Computed values

When Cu6WSiS8 [P63mc] is calculated with DFT (r2SCAN), the rms atomic displacement of copper per Cartesian direction at 298 K is 0.115 Å, the rms atomic displacement of tungsten per Cartesian direction at 298 K is 0.080 Å, the rms atomic displacement of silicon per Cartesian direction at 298 K is 0.083 Å and the rms atomic displacement of sulfur per Cartesian direction at 298 K is 0.094 Å.